DFT results

Within r2SCAN molecular dynamics, the recoil ejection of Ge from the surface of H-Ge(100)(2×1) with one Ge-H bond on each dimer atom (outward kick perpendicular to the surface on the Ge atom (4 Ge-Ge surface bonds, 2.72 Å below the top atom), 1.28 nm² supercell at 0 K) (remark: not checked against measurements) is found to have an estimated final outward KE of ejected Ge following a recoil of 10.96 eV of 0.22 eV.